First-principles data

Formula & Symmetry & System & Theory & Remark & Surface energy σ [J/m2] \\
\hline
Y$_2$Sc$_2$AlN$_5$ & C2/m, monoclinic & (100)-oriented surface, 18.8 Å thin film & PET-OMAD-S (machine-learned potential) & - & 2.7 \\
MgTiN$_2$ & R$\bar{3}$m, rhombohedral & (11$\bar{2}$0)-oriented surface, 4.5 Å thin film & MACE-MPA-0 (machine-learned potential) & - & 2.5 \\
Hf5N4 & I4/m & (100) surface, 10.6 Å film & r²SCAN & - & 2.3 \\
Zr$_2$WGe$_2$ & P4/mbm, tetragonal & (100)-oriented surface, 6.8 Å thin film & r²SCAN & - & 2.4 \\
Sc$_4$GaN$_5$ & Immm, orthorhombic & (010)-oriented surface, 4.5 Å thin film & SCAN+rVV10 & doubtful: it includes the strain energy of another functional's geometry & 1.3 \\
Ti$_2$WNi & P4/mmm, tetragonal & (110)-oriented surface, 8.8 Å thin film & r2SCAN+rVV10 & - & 2.7 \\
MoPd$_2$ & R$\bar{3}$m, rhombohedral & (0001)-oriented surface, 6.7 Å thin film & LDA (VWN) & doubtful: it includes the strain energy of another functional's geometry & 1.5 \\
Ba$_2$FeBiO$_6$ & Fm$\bar{3}$m, cubic & (110)-oriented surface, 8.7 Å thin film & r²SCAN & not the ground state & 0.8 \\
BaCaZn & C2/m & (110) surface, 8.5 Å film & GGA-PBEsol & - & 0.5 \\
RbVCl$_6$ & C2/m, monoclinic & (010)-oriented surface, 13.8 Å thin film & PET-OMat-S (machine-learned potential) & - & 0.0 \\
Rb$_3$Li$_2$I$_5$ & Immm, orthorhombic & (010)-oriented surface, 12.2 Å thin film & HISS & doubtful: it includes the strain energy of another functional's geometry & 0.1 \\
alpha-Sr2VO4 & I4/mmm & (100) surface, 3.8 Å film & r²SCAN & - & 1.0 \\